DFT results

Task: estimate the rev-vdW-DF2 result for intralayer Cr interstitial in free-standing monolayer 2H-MoSe2 (remark: the same atoms are lower as another defect; not checked against measurements).
Answer: binding energy of the free neutral atom to the sheet (positive if bound) 1.03 eV

Task: estimate the DFT-HSE06 result for a single F atom adsorbed on a suspended 2H-MoS2 monolayer (remark: not checked against measurements).
Answer: binding energy of the free neutral atom to the sheet (positive if bound) 1.03 eV

Task: estimate the r²SCAN+rVV10 result for an adatom of Bi on free-standing monolayer 2H-WSe2 (remark: not checked against measurements).
Answer: binding energy of the free neutral atom to the sheet (positive if bound) 0.29 eV